Computed values

r2SCAN+rVV10 run on α-cristobalite SiO2(101) with 4.9 single silanols per nm², band of the Si-O stretch of O bonded to Hf and Si (mixed with the Hf-O stretch of O bonded to Hf and Si; one mode per cell) at the reacting site before the step O-HfBr3* + H → O-HfBr2* + HBr (earlier: HfBr4 binds at O-H and loses Br as HBr), 1.6 nm² cell finished: mean bond distance of the stretching bonds = 1.621 Å, longitudinal Cartesian force constant between the bonded atoms = 22.9 eV/Å², relative weight of the specified vibration in the band = 53 %